Simulation summary

According to r2SCAN meta-GGA, a Ga atom (bonded to 4 O at 1.83 to 1.95 Å) in non-crystalline In-Ga oxide of metal composition In:Ga = 1:5 (pristine structure from quench run 7) (remark: such values missed their lab check; a learned potential made the glass) has a ⁷¹Ga quadrupolar coupling constant C_Q of 25.9 MHz and an EFG tensor asymmetry of 0.38.